Computed values

- the reaction NiI* → Ni* + I* on Ni(111): harmonic transition-state theory on RPBE//rev-vdW-DF2 log10 of the forward rate constant in s⁻¹ at 200 °C 10.7, log10 of the forward rate constant in s⁻¹ at 300 °C 11.0, log10 of the forward rate constant in s⁻¹ at 400 °C 11.2, log10 of the reverse rate constant in s⁻¹ at 300 °C, per site at unit coverages 11.5
- step Hf(N(CH3)2)(NH3)* → Hf(NH3)* + N(CH3)2* on the Hf/N-terminated HfN(100) surface: harmonic transition-state theory on rev-vdW-DF2 (remark: this method missed its lab check on barriers; the program warned about an electronic state) log10 of the forward rate constant in s⁻¹ at 200 °C -1.3, log10 of the forward rate constant in s⁻¹ at 300 °C 1.2, log10 of the forward rate constant in s⁻¹ at 400 °C 3.0, log10 of the reverse rate constant in s⁻¹ at 300 °C, per site at unit coverages 8.5
- the reaction BH3* + Cl* → BH2* + HCl* on Rh(211): harmonic transition-state theory on RPBE//rev-vdW-DF2 (remark: probably too high; no saddle, and the path may rise further; a reactant or product has no intact minimum) log10 of the forward reaction rate per site in s⁻¹ at unit coverages and 200 °C -2.1, log10 of the forward reaction rate per site in s⁻¹ at unit coverages and 300 °C 0.9, log10 of the forward reaction rate per site in s⁻¹ at unit coverages and 400 °C 3.1
- AlBrCl3(ads) → AlBrCl2(ads) + Cl(ads) on Al-terminated Al3Ta(110): harmonic transition-state theory on RPBE//rev-vdW-DF2 log10 of the forward rate constant in s⁻¹ at 200 °C 12.2, log10 of the forward rate constant in s⁻¹ at 300 °C 12.3, log10 of the forward rate constant in s⁻¹ at 400 °C 12.3, log10 of the reverse rate constant in s⁻¹ at 300 °C, per site at unit coverages 8.8
- CHCCHC(ads) → CCHCC(ads) + H(ads) on the Ir(211) surface: harmonic transition-state theory on RPBE//rev-vdW-DF2 log10 of the forward rate constant in s⁻¹ at 200 °C 2.6, log10 of the forward rate constant in s⁻¹ at 300 °C 4.5, log10 of the forward rate constant in s⁻¹ at 400 °C 5.9, log10 of the reverse rate constant in s⁻¹ at 300 °C, per site at unit coverages 4.9
- COH(ads) → CO(ads) + H(ads) on Si-terminated NbSi2(10-12): harmonic transition-state theory on RPBE//rev-vdW-DF2 log10 of the forward rate constant in s⁻¹ at 200 °C 8.3, log10 of the forward rate constant in s⁻¹ at 300 °C 9.1, log10 of the forward rate constant in s⁻¹ at 400 °C 9.6, log10 of the reverse rate constant in s⁻¹ at 300 °C, per site at unit coverages -1.8
- the reaction Mo(NH3)Cl2* → MoCl2* + NH3* on Mo/N-terminated β-Mo2N(001): harmonic transition-state theory on r2SCAN+rVV10//rev-vdW-DF2 (remark: the same calculation in rev-vdW-DF2 missed its lab check on barriers) log10 of the forward rate constant in s⁻¹ at 200 °C 4.0, log10 of the forward rate constant in s⁻¹ at 300 °C 5.7, log10 of the forward rate constant in s⁻¹ at 400 °C 6.9
- elementary step Co(CH2CHCH2)(CO)2* + * → Co(CH2CHCH2)(CO)* + CO* on Si-terminated CoSi2(111): harmonic transition-state theory on r2SCAN+rVV10//rev-vdW-DF2 (remark: the same calculation in rev-vdW-DF2 missed its lab check on barriers; no saddle, as the path falls straight to the products) log10 of the forward rate constant in s⁻¹ at 200 °C 10.1, log10 of the forward rate constant in s⁻¹ at 300 °C 10.6, log10 of the forward rate constant in s⁻¹ at 400 °C 11.0, log10 of the reverse rate constant in s⁻¹ at 300 °C, per site at unit coverages -0.2
- the reaction Si3H8* + Br* → SiH3SiH2SiH2* + HBr* on Si-terminated TiSi(210) (axes b < c < a): harmonic transition-state theory on optB88-vdW//rev-vdW-DF2 (remark: the same calculation in rev-vdW-DF2 missed its lab check on barriers; an adsorbate has partly split; a lower path, on which other bonds change too, may exist) log10 of the forward reaction rate per site in s⁻¹ at unit coverages and 200 °C -4.1, log10 of the forward reaction rate per site in s⁻¹ at unit coverages and 300 °C -1.0, log10 of the forward reaction rate per site in s⁻¹ at unit coverages and 400 °C 1.2, log10 of the reverse rate constant in s⁻¹ at 300 °C, per site at unit coverages 8.1
- CH3NHC(ads) → CH3NC(ads) + H(ads) on the Ru(0001) surface: harmonic transition-state theory on optB88-vdW//rev-vdW-DF2 (remark: the same calculation in rev-vdW-DF2 missed its lab check on barriers) log10 of the forward rate constant in s⁻¹ at 200 °C 3.0, log10 of the forward rate constant in s⁻¹ at 300 °C 4.8, log10 of the forward rate constant in s⁻¹ at 400 °C 6.2, log10 of the reverse rate constant in s⁻¹ at 300 °C, per site at unit coverages 4.2
- transfer of N(CH3)2 from adsorbed Al(N(CH3)2)(Me-amd) onto the Al/Ni-terminated NiAl(110) surface to leave adsorbed Al(Me-amd), Me-amd: N,N'-dimethylacetamidinate: harmonic transition-state theory on r2SCAN+rVV10//rev-vdW-DF2 (remark: the same calculation in rev-vdW-DF2 missed its lab check on barriers) log10 of the forward rate constant in s⁻¹ at 200 °C 2.0, log10 of the forward rate constant in s⁻¹ at 300 °C 4.0, log10 of the forward rate constant in s⁻¹ at 400 °C 5.4, log10 of the reverse rate constant in s⁻¹ at 300 °C, per site at unit coverages 11.0
- SiClF3(a) → SiF3(a) + Cl(a) on NiSi(111)-Ni/Si: harmonic transition-state theory on r2SCAN+rVV10//rev-vdW-DF2 (remark: the same calculation in rev-vdW-DF2 missed its lab check on barriers) log10 of the forward rate constant in s⁻¹ at 200 °C 6.4, log10 of the forward rate constant in s⁻¹ at 300 °C 7.4, log10 of the forward rate constant in s⁻¹ at 400 °C 8.1, log10 of the reverse rate constant in s⁻¹ at 300 °C, per site at unit coverages -5.0, log10 γ at 300 °C, γ = reaction probability per gas-surface collision -5.8
- CH3N(CH3)CHC(CH2)O(ads) → CH3N(CH2)CHC(CH2)O(ads) + H(ads) on the Cu(111) surface: harmonic transition-state theory on RPBE//rev-vdW-DF2 log10 of the forward rate constant in s⁻¹ at 200 °C 4.3, log10 of the forward rate constant in s⁻¹ at 300 °C 5.8, log10 of the forward rate constant in s⁻¹ at 400 °C 6.9, log10 of the reverse rate constant in s⁻¹ at 300 °C, per site at unit coverages 11.3
- reaction Co(acac)2* + H* → Co(acac)* + Hacac* on Co/Si-terminated CoSi(100), Hacac: acetylacetone (enol), acac: acetylacetonate: harmonic transition-state theory on rev-vdW-DF2 (remark: this method missed its lab check on barriers; DFT didn't follow the whole path) log10 of the forward reaction rate per site in s⁻¹ at unit coverages and 200 °C 0.0, log10 of the forward reaction rate per site in s⁻¹ at unit coverages and 300 °C 2.5, log10 of the forward reaction rate per site in s⁻¹ at unit coverages and 400 °C 4.3, log10 of the reverse rate constant in s⁻¹ at 300 °C, per site at unit coverages 0.9
- reaction Ta(N(CH3)2)N* + H* → TaN* + HN(CH3)2* on N-terminated ε-TaN(10-11): harmonic transition-state theory on rev-vdW-DF2 (remark: this method missed its lab check on barriers; the saddle is only one stage's, and another may be higher; a lower path, on which other bonds change too, may exist; DFT didn't follow the whole path) log10 of the forward reaction rate per site in s⁻¹ at unit coverages and 200 °C -13.1, log10 of the forward reaction rate per site in s⁻¹ at unit coverages and 300 °C -8.6, log10 of the forward reaction rate per site in s⁻¹ at unit coverages and 400 °C -5.4, log10 of the reverse rate constant in s⁻¹ at 300 °C, per site at unit coverages 2.0
- the reaction MoCp2* + O* → Mo(cyclo[CCHCHCHCH])(Cp)* + OH* on Mo(111): harmonic transition-state theory on r2SCAN+rVV10//rev-vdW-DF2 (remark: the same calculation in rev-vdW-DF2 missed its lab check on barriers) log10 of the forward reaction rate per site in s⁻¹ at unit coverages and 200 °C 2.8, log10 of the forward reaction rate per site in s⁻¹ at unit coverages and 300 °C 4.6, log10 of the forward reaction rate per site in s⁻¹ at unit coverages and 400 °C 5.9